Computed values

[r2SCAN+rVV10] MoO3 on BiOBr: binding energy = 7.98 meV/Å², spacing = 3.02 Å, interface dipole = -0.0662 eV